Computed values

Formula & System & Method & Remark & Transition level above valence band of 4H-SiC (+1/0) [eV] & Transition level below conduction band of 4H-SiC (+1/0) [eV] & Transition level above valence band of amorphous SiO2 (+1/0) [eV] & Transition level below conduction band of amorphous SiO2 (+1/0) [eV] \\
\hline
near-interfacial V_O in a stack of nitrided SiO$_{2}$ on the polar basal planes of 4H-SiC & 5.5 Å into the amorphous SiO2 from interface 1, the Si face, (0001), of 4H-SiC against nitrided SiO2, at a site bonded to 2 Si & HSE06 & one site in one model; one charge is only metastable; not converged with the cell's size; this method missed its lab check & -0.55 & 3.68 & 1.96 & 5.51 \\